First-principles data

Task: estimate the WC result for a (100)-oriented surface of BaAg4Sb2 in #136 (8.5 Å film).
Answer: calculated electronic band gap 0.00 eV